DFT results

Ti2Co3Si (P63/mmc), (10-10) surface, d_slab = 8.3 Å; HSE06; vacuum work function 4.05 eV